Computed values

| Formula | Space group | Case | Theory | Remark | Result |
|---|---|---|---|---|---|
| CoTi3 | Immm | - | MEAM (force field) | doubtful: it relaxed to a cell whose proportions differ from the given one's by over 8% | frequency of the lowest Γ-point optical mode (negative values denote imaginary frequencies) 123.1 cm-1 |
| Ag2AlBS4 | I-4 | +1.5% biaxial strain in the (001) plane | LDA | - | calculated smallest valence-to-conduction band gap at the same k-point 1.967 eV |